Calculated properties

Q: What does optB88-vdW//rev-vdW-DF2 give for the reaction RhF4* → RhF3* + F* on Al/Rh-terminated RhAl(110) precovered with 7.9 C per nm² (1.01 nm² cell) (remark: the same calculation in rev-vdW-DF2 missed its lab check on clean surfaces' barriers; the surface itself rearranges; the layer rearranges into a lower form than its reference; the layer has a lower arrangement that the search missed; counts from the reactant's rearranged layer; may include a further rebuilding of the surface; the layer is metastable; no saddle was found on the path; further bonds break past the saddle)?
A: The maximum energy along the proposed reaction path, relative to the adsorbed reactant is 0.00 eV.

Task: estimate the r²SCAN on HSE06 geometries result for Al on Hf's site next to Ti on Hf's site in monoclinic HfO2 (P21/c) (charge 0, spin 1/2, about C1 symmetry, nucleus: Hf with 7 O at 2.04 to 2.26 Å, 3.65 Å from the atom with the most spin) (remark: a lower, rearranged state exists; the isotropic part lacks core polarization).
Answer: isotropic hyperfine coupling constant of ¹⁷⁷Hf -2.06 MHz and ¹⁷⁷Hf anisotropic hyperfine parameter b (A∥ = a + 2b) -0.05 MHz

Task: estimate the r²SCAN+rVV10 on rev-vdW-DF2 geometries result for an ordered monolayer of the alcohol C12H26O (R-OH → RO* + H*, R = dodecyl, H* on a surface anion) on bare monoclinic ZrO<sub>2</sub>(001) substrate (grafting density 2.48 molecules/nm², 2 per simulation cell) (remark: not checked against measurements; the surface may rebuild to a lower form; includes a rearrangement of the surface).
Answer: per-molecule reaction energy ΔE<sub>r</sub> (from the uncoated surface and gaseous reactant, ΔE<sub>r</sub> < 0 favorable) -3.07 eV

Q: What does RPBE on rescaled r²SCAN geometries give for an extra O atom in amorphous Ti35Si22N43 (in one cell, at the most stable site, with nearby atoms Si 1.67, Si 1.70, Ti 2.27 Å away, without zero-point energy) (remark: not checked against measurements; a site's energy may be too low, if the glass itself settled; a cell of the glass isn't fully settled; a most stable site has a host atom moved to another place, and a lower one may have been missed; a learned potential made the glass)?
A: The E<sub>sol</sub> (most stable site, per atom, vs. triplet O<sub>2</sub> gas) is -4.35 eV.

Task: estimate the DD-r²SCAN result for a Ni dopant on a Ti site in rutile (O<sub>2</sub>Ti) (spin state with total moment 2 μB for defect charge +2 and 1 μB for defect charge +1) (remark: the same atoms are lower as another defect; the spin is unsure; one charge is never the lowest (negative U); depends on the cell's size).
Answer: ΔQ in the one-dimensional configuration coordinate diagram (+2/+1) 3.10 amu^½ Å and peak atomic displacement for the +2/+1 charge-state pair 0.20 Å

Q: What does r2SCAN give for Na<sub>i</sub> migration in NTi<sub>2</sub> (#136)?
A: The Na magnetic moment in the lowest-energy configuration is 0 μ_B, the defect-induced volume change upon relaxation, lowest-energy state is 10.9 Å^3, the closest Na-Ti contact in the lowest-energy structure is 2.33 Å and the closest Na-N contact in the lowest-energy structure is 2.53 Å.

Q: What does r²SCAN on r²SCAN+rVV10 geometries give for an N atom (bonded to 2 C and Hf, and to Ti of the surface; one of 3 alike) of intact adsorbed Hf(NEtMe)4 on bare (100) face of TiN (adsorbed at a surface density of 0.56 × 10¹⁴ per cm²) (remark: the hole is probably overscreened in this small cell)?
A: The N Bader charge (core-hole state, incl. hole charge) is -1.20 e and the adsorbate's uptake of Bader electrons in response to core ionisation (overstates the charge transfer) is 0.54.

Task: estimate the HSE06 (relaxed in HSE06) result for self-trapped holes (a peroxide at charge +2) in amorphous In-Ga-Zn oxide (In:Ga:Zn = 2:3:1) (spread over atoms within a few Å of an O site at the valence-band edge, originally coordinated by Ga at 1.86 Å, Zn at 1.88 Å and In at 2.06 Å, Fermi level at the CBM, relative to the defect-free film) (remark: a learned potential made the glass; not checked against measurements, and a related check on crystals missed; one site in one model).
Answer: E<sub>f</sub> (q = +2) 3.45 eV

Task: estimate the rev-vdW-DF2 result for solid Sr(C5Me5)2(thf)2 (molecular solid, space group: C2/c, formula units per primitive cell: 4) (remark: this method missed its lab check on differences between like compounds; melting and decomposition are ignored; this method overstates metal-organics' vapor pressures, on average over tenfold; this functional's sublimation energies depend on the pseudopotentials).
Answer: decimal logarithm of the saturated vapour pressure in Pa at 25 °C -11.8, decimal logarithm of the saturated vapour pressure in Pa at 225 °C 0.4, decimal logarithm of the saturated vapour pressure in Pa at 275 °C 2.1, decimal logarithm of the saturated vapour pressure in Pa at 325 °C 3.4 and sublimation point at 1 Torr 550 K

Q: What does r2SCAN give for Si substituting for Ta in amorphous TaB<sub>2</sub> (averaged over sites) (remark: not checked against measurements; a learned potential made the glass; only 2 sites gave a value; sites were chosen for an easy hop of the host's atom)?
A: The excess activation energy of vacancy-mediated hopping over Ta's own (hop barrier difference less vacancy binding) is -1.81 eV.

Q: What does r2SCAN give for Os (#194) (tensile loading in the [10-10] direction, uniaxial stress state)?
A: The small-strain Young's modulus is 686 GPa.

Q: What does PBE0-D3(BJ)//ωB97X-D3(BJ) give for the gas-phase ligand exchange V(N(CH<sub>3</sub>)<sub>2</sub>)4 + AlH<sub>3</sub> → VH(N(CH<sub>3</sub>)<sub>2</sub>)3 + AlH<sub>2</sub>(N(CH<sub>3</sub>)<sub>2</sub>) (remark: not checked against measurements)?
A: The ΔH<sub>rxn</sub> at 298 K is 1.5 kJ mol⁻¹.

Task: estimate the HSE06 ΔSCF on r²SCAN+rVV10 geometries result for a surface O atom (bonded to Al, and to Ta of the adsorbate; accepting an H bond from O; 0.3 Å below the adsorbate-free surface's top heavy atom) beside reacted Ta(NtBu)(NEt2)3 (turned into C16H41N4Ta (with H2 from the slab, on O)) on OH-terminated amorphous Al<sub>2</sub>O<sub>3</sub> (7.2 OH nm⁻²) (adsorbed at a surface density of 0.45 × 10¹⁴ per cm²) (remark: its lab check passed, but had no case like this; one small patch, and a learned potential made the glass; the surface is metastable, as it has a lower form; other products may be lower).
Answer: BE(O 1s) relative to E<sub>vac</sub> of the surface prior to adsorption (single-line experimental calibration) 534.84 eV and O 1s chemical shift referenced to the substrate's own O 1s line -1.15 eV

Q: What does r²SCAN+rVV10//rev-vdW-DF2 give for the reaction Cu(acac)* → Cu(CH3C(O)CHC(CH2)O)* + H* on Al/Cu-terminated θ-CuAl2(101) (acac: acetylacetonate) (remark: this method puts whole depositions too far uphill)?
A: The surface reaction energy ΔE, each adsorbate in its own cell is 0.29 eV.

Q: What does G0W0@ωB97X-D3(BJ)//ωB97X-D3(BJ) give for gaseous Al(O)Me (name: methyloxoaluminium) (remark: not checked against measurements)?
A: The negative of the energy of occupied level 2 relative to vacuum, counted from the highest, degenerate levels grouped is 10.6 eV, the negative of the energy of occupied level 3 relative to vacuum, counted from the highest, degenerate levels grouped is 13.5 eV, the negative of the energy of occupied level 4 relative to vacuum, counted from the highest, degenerate levels grouped is 15.5 eV, the negative of the energy of occupied level 5 relative to vacuum, counted from the highest, degenerate levels grouped is 23.6 eV and the negative of the energy of occupied level 6 relative to vacuum, counted from the highest, degenerate levels grouped is 26.1 eV.

Q: What does r²SCAN+rVV10 give for the reaction C=C + NH3 → C(NH2)-CH of one molecule with one C=C bond in C<sub>96</sub>H<sub>54</sub> model of a-C:H at 36 at% H (at one 1.35 Å bond picked for a low transition state and for a low product, with the attacked C bonded to 1 H and 2 C, and the double bond's other C to 1 H and 2 C at angles of 118° and 126° to the bond) (remark: this method missed its lab check on reaction energies; the glass is a bond-switching model)?
A: The ΔG of reaction at 25 °C, 1 bar per gas is -0.44 eV, the ΔG of reaction at 400 °C, 1 bar per gas is 0.21 eV and the ΔG of reaction at 900 °C, 1 bar per gas is 1.04 eV.

Q: What does HISS give for B on Ge's site next to a vacancy of Ge in diamond-cubic Ge (Fd-3m) (net spin 1 μB at charge 0 and 0 μB at charge -1) (remark: the spin is unsure; a lower electronic state was found; the pair isn't bound at some charges; from an extrapolated curve; such barriers missed their lab check, and real ones can be far lower)?
A: The classical barrier to hole trapping by the defect in charge state -1, from configuration-coordinate curves is 0.06 eV.

Q: What does LAK on r²SCAN geometries give for GaAs (F-43m) at 6.25% Ca occupancy of the Ga site (1.4×10²¹ Ca atoms per cm³) (periodically repeated neutral dopants, lattice constants fixed at the undoped r2SCAN values, no SOC) (remark: not checked against measurements)?
A: The ΔE<sub>VBM</sub> (doped minus undoped, host cores aligned) is 0.094 eV, the spectral weight retained by the valence band edge is 88 %, the Ca-projected weight of the valence-band edge is 4.5 %, the dopant-induced CB edge shift (host-core reference) is 0.111 eV, the Bloch character retained by the conduction band edge is 84 % and the Ca character of the CBM is 0.0 %.

Q: What does PBE0-D3(BJ)/SMD//B3LYP-D4 give for the aqueous oxidation of the Ge-Si bond of Ge(OH)2-Si on an edge of a ten-atom cage cut from silicon and capped with H, as on a (100) face, with Si elsewhere (a cluster model of SiGe) by H2O2 (3 further explicit waters, etchant at 1 mol/L, multistep oxidation) (remark: this method missed its lab check; ωB97M-V's barriers for Ge and SiGe are far above those from measured etch rates)?
A: The Gibbs energy of activation at 25 °C taken as the largest increase from the reactants or any preceding minimum is 79.5 kJ mol⁻¹ and the per-bond log10 TST rate (rate in s⁻¹) for 1 M etchant at T = 25 °C is -1.1.

Task: estimate the r2SCAN result for a Ga atom (bonded to 4 O; 3.63 Å from the defect) at an O vacancy holding one H (charge +1; as H on metal; the missing O was bonded to 3 Ga; nearest metals Ga at 1.5 Å, Ga at 1.9 Å, Ga at 3.4 Å, Ga at 3.6 Å and Ga at 3.6 Å) in a-InGaO (In:Ga = 1:5) (remark: such values missed their lab check; a learned potential made the glass; includes a lasting rearrangement of the glass).
Answer: gallium-71 quadrupolar coupling C_Q 30.1 MHz and η (EFG) 0.36

Q: What does BEEF-vdW on rev-vdW-DF2 geometries give for an ordered monolayer of the phosphonic acid C6H2F5O3P (R-PO(OH)2 → RPO3H* + ½ H2, R = pentafluorophenyl) on clean Pt(111) single-crystal surface (grafting density 3.75 molecules/nm², 2 per simulation cell) (remark: not checked against measurements)?
A: The surface work function prior to functionalisation is 5.92 eV.

Q: What does HSE06 give for O_i point defect near the interface of a-HfO<sub>2</sub> on a-InGa<sub>3</sub>Zn<sub>2</sub>O<sub>8</sub> (d = 1.0 Å from interface 2 (a-InGa<sub>3</sub>Zn<sub>2</sub>O<sub>8</sub> side), Hf_1In_1O_2 neighbour shell at q = +2, Hf_2In_1 at q = -2) (remark: one site in one model; a metastable level; the defect moves or rebonds away from this site; not converged with the cell's size; this method missed its lab check; includes rebonding)?
A: The ε<sub>vert</sub>(-1→-2) − E<sub>VBM</sub>(a-InGa<sub>3</sub>Zn<sub>2</sub>O<sub>8</sub>) is 3.49 eV, the relaxation energy after the vertical transition from charge -1 to -2 is 2.00 eV, the ε<sub>vert</sub>(-2→-1) − E<sub>VBM</sub>(a-InGa<sub>3</sub>Zn<sub>2</sub>O<sub>8</sub>) is 0.34 eV, the relaxation energy after the vertical transition from charge -2 to -1 is 1.15 eV and the ΔQ = (Σ m<sub>i</sub> ΔR_i²)^½ between charge states -1 and -2 is 6.4 amu^½ Å.

Task: estimate the LAK on r²SCAN geometries result for an O atom (bonded to 4 In; 2.59 Å from the defect) at an O vacancy (charge 0; the missing O was bonded to 3 In and 1 Zn; nearest metals In at 1.6 Å, Zn at 1.8 Å, In at 2.0 Å, In at 2.9 Å and In at 3.7 Å) in a-InZnO (In:Zn = 2:1) (remark: such values missed their lab check; a learned potential made the glass; includes a lasting rearrangement of the glass).
Answer: ¹⁷O NMR quadrupolar coupling parameter C_Q 2.45 MHz

Q: What does r²SCAN+rVV10 give for gallium and phosphorus co-doped Hf<sub>0.5</sub>Zr<sub>0.5</sub>O<sub>2</sub>, monoclinic P21/c polymorph, 9.38% and 9.38% of cation sites respectively (zero pressure, one Hf<sub>13</sub>Zr<sub>13</sub>Ga<sub>3</sub>P<sub>3</sub>O<sub>64</sub> SQS) (remark: not checked against measurements)?
A: The shortest lattice parameter of the pseudocubic cell is 5.080 Å, the intermediate edge length of the pseudocubic cell is 5.187 Å and the longest pseudocubic lattice parameter is 5.352 Å.